CH3CH2OH* + O* → CH3CH2O* + OH* on Mo(110) | optB88-vdW//rev-vdW-DF2 (remark: the same calculation in rev-vdW-DF2 missed its lab check) | activation barrier with respect to the separately adsorbed reactants: 0.16 eV
the reaction CHCHCCH2O* + O* → CHCHCCHO* + OH* on Ru(10-15) | RPBE//rev-vdW-DF2 | activation barrier with respect to the separately adsorbed reactants: 1.78 eV